{"compound": "FeCaF₄", "space_group": "I4/mcm, tetragonal", "method": "DFT (PBEsol)", "magnetic moment [μB per atom]": 0.67}
{"compound": "delafossite copper aluminum oxide", "space_group": "R-3m, rhombohedral", "system": "-0.8% biaxial strain parallel to (0001)", "method": "WC", "total energy per atom referenced to zero strain [meV atom⁻¹]": 1.413, "average in-plane normal stress (+ tensile, − compressive) [GPa]": -2.892}